Computed values

When a single Sb adatom on Mo(211) is calculated with RPBE (remark: not checked against measurements), the E_ads (vs. isolated atom, negative = bound) is -4.473 eV. We ran r2SCAN+rVV10 on a single Nb atom adsorbed on the pristine β-Mo2N(001) surface (remark: this method missed its lab check on metal adatoms; the adatom is metastable, as it's lower once it enters or rearranges the surface; the slab's magnetism may be an artefact) and found that its E_ads (vs. isolated atom, negative = bound) is -5.088 eV. We ran RPBE on a Mn adatom on Ti(0001) (remark: the same calculation in r2SCAN+rVV10 missed its lab check on metal adatoms; functionals disagree on its spin) and found that its E_ads (vs. isolated atom, negative = bound) is -2.788 eV. We ran HSE06+D3(BJ)//r2SCAN+rVV10 on Mg on C(111) diamond fully capped with H (one per top C atom), single-adatom limit (remark: the same calculation in r2SCAN+rVV10 missed its lab check on metal adatoms) and found that its E_ads (vs. isolated atom, negative = bound) is -0.247 eV. When an isolated P adatom on the bare ZrN(100) surface is calculated with r2SCAN+rVV10 (remark: not checked against measurements; the program warned about an electronic state), the E_ads (vs. isolated atom, negative = bound) is -4.617 eV. When a single Ni adatom on Pd(111) is calculated with PBEsol (remark: the same calculation in r2SCAN+rVV10 missed its lab check on metal adatoms), the E_ads (vs. isolated atom, negative = bound) is -4.039 eV. When a single In adatom on 1L h-BN is calculated with rev-vdW-DF2 (remark: the same calculation in r2SCAN+rVV10 missed its lab check on metal adatoms), the E_ads (vs. isolated atom, negative = bound) is -0.294 eV. When an isolated Os adatom on the bare MgO(100) surface is calculated with r2SCAN+rVV10 (remark: this method missed its lab check on metal adatoms; functionals disagree on its spin), the E_ads (vs. isolated atom, negative = bound) is -1.901 eV. When an isolated Al adatom on Cu(100) under 1.5% biaxial tensile strain is calculated with PBEsol (remark: the same calculation in r2SCAN+rVV10 missed its lab check on metal adatoms), the E_ads (vs. isolated atom, negative = bound) is -3.873 eV. We ran HSE06+D3(BJ)//r2SCAN+rVV10 on an isolated Zr adatom on the bare GaN(10-10) surface (remark: the same calculation in r2SCAN+rVV10 missed its lab check on metal adatoms; the adatom is metastable, as it's lower once it enters or rearranges the surface) and found that its E_ads (vs. isolated atom, negative = bound) is -5.579 eV. We ran PBEsol on a single Na adatom on 4H-SiC(0001), with one H on each top Si atom (remark: the same calculation in r2SCAN+rVV10 missed its lab check on metal adatoms) and found that its E_ads (vs. isolated atom, negative = bound) is -0.394 eV. When a single Ag adatom on Ir(111) under 3% of biaxial compression is calculated with r2SCAN+rVV10 (remark: this method missed its lab check on metal adatoms), the E_ads (vs. isolated atom, negative = bound) is -2.886 eV. We ran r2SCAN+rVV10 on a single W adatom on Pt(111) with a quarter monolayer of C (remark: this method missed its lab check on metal adatoms; the program warned about an electronic state; the added element's arrangement is assumed) and found that its E_ads (vs. isolated atom, negative = bound) is -6.209 eV. When one adsorbed vanadium atom on a dimerized Si(100)-(2×1) surface whose dimer atoms each carry a single chlorine atom is calculated with rev-vdW-DF2 (remark: the same calculation in r2SCAN+rVV10 missed its lab check on metal adatoms; the adatom is metastable, as it's lower once it enters or rearranges the surface), the E_ads (vs. isolated atom, negative = bound) is -3.313 eV. We ran RPBE on a Pd adatom on Rh(110) (remark: the same calculation in r2SCAN+rVV10 missed its lab check on metal adatoms) and found that its E_ads (vs. isolated atom, negative = bound) is -3.268 eV. When a single Na adatom on monolayer 1T-PtSe2 is calculated with PBEsol (remark: the same calculation in r2SCAN+rVV10 missed its lab check on metal adatoms), the E_ads (vs. isolated atom, negative = bound) is -1.658 eV.